We ran HSE06 hybrid DFT on ordered Ba3Al0.5In1.5O6 (No. 38) (remark: doubtful: it includes the strain energy of another functional's geometry) and found that its energy of mixing from Ba3In2O6 and Ba3Al2O6 in the I4/mmm structure is 5.948 meV/atom.